Simulation summary

When rhombohedral In3BAsSb3 in R3m, #160 is calculated with GGA-PBEsol (remark: without LO-TO splitting), the top zone-centre optical mode is 529 cm^-1.